| compound | symmetry | method | result |
|---|---|---|---|
| BeRbSbTe3 | No. 11 | r2SCAN+rVV10 | mean Bader basin volume (Rb) 29.2 Å³; mean Bader basin volume (Be) 3.4 Å³; mean Bader basin volume (Sb) 24.6 Å³; mean Bader basin volume (Te) 46.8 Å³ |
| Ti4Ni3Pd2 | C2/m | r²SCAN | mean Bader basin volume (Ti) 10.3 Å³; mean Bader basin volume (Ni) 15.0 Å³; mean Bader basin volume (Pd) 19.2 Å³ |
| TiNb2Rh | P4mm | r²SCAN | mean Bader basin volume (Ti) 11.0 Å³; mean Bader basin volume (Nb) 17.1 Å³; mean Bader basin volume (Rh) 20.6 Å³ |
| MnPd3 | Fm-3m | r²SCAN | mean Bader basin volume (Mn) 11.1 Å³; mean Bader basin volume (Pd) 16.4 Å³ |